* TaWS4 (P-6m2): BEEF-vdW D(E) averaged from about 0.2 eV below to about 0.2 eV above E_F 0.417 states/eV per atom
* monoclinic ZrInCsF6 (C2, monoclinic): r²SCAN (remark: doubtful: it relaxed to a cell whose proportions differ from the given one's by over 8%) calculated direct band gap 4.238 eV
* orthorhombic GaAuZr2 (Pmm2, orthorhombic): GGA-PBEsol D(E) averaged from about 0.2 eV below to about 0.2 eV above E_F 0.702 states/eV per atom, avg. Fermi velocity v_F 3.276 10⁵ m/s, free-carrier plasma energy averaged over all directions 3.656 eV, direction-averaged ρλ 15.26 10⁻¹⁶ Ω m²
* monoclinic Co2Ca2CSi (C2/m, monoclinic): r2SCAN+rVV10 D(E) averaged from about 0.4 eV below to about 0.4 eV above E_F 0.373 states/eV per atom
* K2HfF4BrCl (Cm): r²SCAN V/N 21.6 Å3/atom
* tetragonal ordered CdS0.25Se0.5Te0.25 (P-4m2, tetragonal): r²SCAN lattice parameter a 4.385 Å, cell length c 12.24 Å, theoretical density 5.415 g/cm3, mean nearest-neighbour distance 2.647 Å
* LaTiPt2Al (I-4m2): MACE-MPA-0 (machine-learned potential) Voigt–Reuss–Hill shear modulus 24.59 GPa, Young's modulus E in the Hill approximation 68.58 GPa, second-order elastic constant C11 142.6 GPa, second-order elastic constant C12 88.49 GPa, second-order elastic constant C13 95.91 GPa, second-order elastic constant C33 128.4 GPa
* tetragonal Nb2LuLaO8 (I-4, tetragonal): r²SCAN (remark: doubtful: the cell and its end members may not have kept one structure) ΔE_mix vs. I41/a LaNbO4 and I41/a LuNbO4 24.22 meV per atom
* GeCu2O4 (C2/c), +2.4% uniaxial strain along [100], other dimensions held: HSE mean nearest-neighbour distance 1.828 Å, min. Cu–1NN distance 1.955 Å, largest Cu–ligand distance in the first coordination shell 1.960 Å
* tetragonal MoFr2OBr5 (I4mm, tetragonal), on the lattice of Fr2MoOCl5: HSE calculated E_gap 2.33 eV
* Ba2ZrSnO6 (Fm-3m): r2SCAN0 (remark: doubtful: the cell and its end members may not have kept one structure) ΔE_mix vs. Pm-3m BaSnO3 and Pm-3m BaZrO3 -22.47 meV per atom
* tetragonal ordered Mg0.25Hg0.75S (I-42m, tetragonal): MACE-MPA-0 (machine-learned potential) V/N 26.1 Å3/atom